First-principles data

RPBE//rev-vdW-DF2 run on dissociation of adsorbed SiH3CH3 into adsorbed SiH2CH3 and H on CH2CHCH2-precovered Ni/Si-terminated NiSi(111) (1.7 CH2CHCH2/nm²), surface cell area 1.16 nm² (remark: the reactant is unbound in this method, so this means little) finished: activation barrier relative to the adsorbed reactant = 0.22 eV
optB88-vdW//rev-vdW-DF2 run on the reaction CH3CH2OH* → CH3CH2O* + H* on Ru(0001) precovered with 3.1 Me-amd per nm², 1.59 nm² cell, Me-amd: N,N'-dimethylacetamidinate (remark: the same calculation in rev-vdW-DF2 missed its lab check on clean surfaces' barriers) finished: activation barrier relative to the adsorbed reactant = 0.78 eV, Ea,rev (from separately adsorbed products) = 1.02 eV
r²SCAN+rVV10//rev-vdW-DF2 run on reaction MoCp2Cl2* → MoCpCl2* + (Cp)* on Mo(110) precovered with 14.3 Al per nm², surface cell area 1.75 nm² (remark: the same calculation in rev-vdW-DF2 missed its lab check on clean surfaces' barriers; only an estimate, as no saddle converged) finished: activation barrier relative to the adsorbed reactant = 0.82 eV, transition-state energy relative to the gas-phase reactant = -0.91 eV
rev-vdW-DF2 run on surface reaction CHF2_ads → CF2_ads + H_ads on single-crystal Rh(100) (remark: this method missed its lab check) finished: activation barrier relative to the adsorbed reactant = 0.21 eV
r²SCAN+rVV10//rev-vdW-DF2 run on the reaction Ni(CO)3* → Ni(CO)2* + CO* on Al-terminated NiAl(100) (remark: the same calculation in rev-vdW-DF2 missed its lab check; the top lies below the separated reactants or products) finished: activation barrier relative to the adsorbed reactant = -0.01 eV
optB88-vdW//rev-vdW-DF2 run on the reaction CH3CH(CH3)OH* → CH3CH(CH3)O* + H* on Ir(111) precovered with 1.9 (MeCp) per nm², 1.61 nm² cell (remark: the same calculation in rev-vdW-DF2 missed its lab check on clean surfaces' barriers) finished: activation barrier relative to the adsorbed reactant = 0.62 eV
RPBE//rev-vdW-DF2 run on Si2Cl6* scission to SiCl2SiCl3* + Cl* on Si-terminated CoSi2 (111) precovered by 2.7 C5H4Et (EtCp) nm⁻², surface cell area 1.49 nm² (remark: the barrier may be too high, as the path starts above the reactants' lowest state; the layer rearranges into a higher form than its reference, and a lower one may exist; the barrier may be too low, as DFT didn't follow the whole path; the reactant is unbound in this method, so this means little) finished: activation barrier relative to the adsorbed reactant = 2.71 eV